First-principles data

| Crystal | Symmetry | Case | Functional | Remark | Result | measured |
|---|---|---|---|---|---|---|
| Zr2TaMoC4 | C2/m | - | GGA-PBE | - | volume 11.8 Å3/atom | - |
| Ta5Ge3 | I4/mcm | - | r²SCAN | - | length of lattice vector a 6.631 Å; unit-cell parameter c 12.03 Å; density 14.10 g/cc; mean nearest-neighbour (NN) spacing 2.631 Å; shortest bond length from Ta to its first coordination sphere 2.577 Å; distance from tantalum to the furthest atom in its first coordination sphere 3.145 Å | a = 6.599, c = 12.01 Å (α) |
| Zn2SSe | R3m, rhombohedral | - | GGA-PBEsol | - | volume 20.8 Å3/atom | - |
| CuCo2O4 | R3m, rhombohedral | under uniaxial strain of +3% in the [0001] direction, other dimensions fixed | MACE-MPA-0 (machine-learned potential) | - | total energy per atom referenced to zero strain 6.516 meV per atom; uniaxial tensile stress (negative in compression) 6.900 GPa | - |
| SrHCl | P63/mmc, hexagonal | - | GGA-PBE | without LO-TO splitting | highest phonon wavenumber at q = 0 (without LO–TO splitting) 979 cm-1 | - |
| ScAl5N6 | P3m1, trigonal | - | DFT-LDA | - | electron effective mass m* 0.97 mₑ | - |
| NiW2 | Fm-3m | - | PET-OMat-S (machine-learned potential) | - | minimum optical phonon frequency ω_min at the Γ point (imaginary modes negative) 127.1 cm-1 | - |
| GaAlN2 | P3m1, trigonal | - | PBE0 | - | calculated bandgap energy 4.94 eV | - |
| InAlO3 | Pm-3m | - | WC | - | volume 10.0 Å3/atom | - |
| InGaP2 | P3m1, trigonal | - | PET-MAD-S 1.6 (machine-learned potential) | - | G_VRH 38.16 GPa; Young's modulus (Voigt–Reuss–Hill average) 97.09 GPa; second-order elastic constant C11 123.3 GPa; second-order elastic constant C12 49.86 GPa; second-order elastic constant C13 33.64 GPa; second-order elastic constant C33 158.8 GPa | - |
| Zr3TiO8 | Amm2 | at 4 GPa | rigid-ion Morse (force field) | doubtful | volume 10.6 Å3/atom | - |
| ZrRuN | Pmn21, orthorhombic | - | MACE-MPA-0 (machine-learned potential) | - | bulk modulus K 169 GPa | - |